Formula	Space group	System	Functional	Result
CoFeMn₂	-	(112̄0)-oriented film, roughly 7 Å in thickness, outermost Mn sites occupied by Ni	HSEsol	net magnetization 2.75 μ_B/atom
CuRh₅(110) slab	P4/mmm	3.8 Å thick film	HSE06	D(E) averaged from about 0.2 eV below to about 0.2 eV above E_F 1.355 states/eV per atom
X1-Lu₂SiO₅	-	Lu-site Hf (site 2 of 2), substituted fraction x = 1/8	PBEsol	total spin moment m_s of the cell 1 μB
ZrKSe₂F(010) slab	P2₁/m	7.7 Å thick film	SevenNet-l3i5+D3(BJ) (machine-learned potential)	surface energy γ 0.57 J m-2
Pd₄WV	P4/mmm	-	PET-OMat-S (machine-learned potential)	formation energy -0.16 eV/atom
Y2PtPd3In2	P3m1	-	PBEsol	D(E) averaged from about 0.4 eV below to about 0.4 eV above E_F 0.541 states/eV per atom
AuAgLa₂Si₂	C2/m	-	PBEsol	isotropic aggregate V_S 2.371 km/s; Debye temperature derived from elastic moduli 278.4 K
ordered InAs₀.₆Sb₀.₄(001) slab	C2/m	13.1 Å thick film	LDA	D(E) averaged from about 0.2 eV below to about 0.2 eV above E_F 0.463 states/eV per atom